First-principles data

Calculations on the (110) surface of MgLa3Pt2AuIn2 (Amm2) (8.0 Å film) with HSE (remark: doubtful: it includes the strain energy of another functional's geometry) yield a surface energy of 1.06 J/m^2.
With GGA-PBEsol, we obtain for the Cu8Rh(110) surface (I4/mmm, #139) (21.5 Å film) a surface energy of 1.86 J/m^2.
Calculations on the Pt2Ta(110) surface (Immm, #71) (11.4 Å film) with r²SCAN+SOC yield a surface energy of 1.90 J/m^2.
With GGA-PBEsol, we obtain for the BaO8Ru2(110) surface (C2/m, #12) (4.7 Å film) a surface energy of 0.05 J/m^2.